| Formula | Case | Theory | Remark | E_mig [eV] |
|---|---|---|---|---|
| diffusion of the Ni self-interstitial in bulk Pnma NiSi | - | rev-vdW-DF2 | the same calculation in r2SCAN missed its lab check; a path might leave an antisite behind | 1.99 |
| nickel | migration of the Cu_Ni–V_Ni pair, path: the lowest for long-range travel | RPBE | - | 1.07 |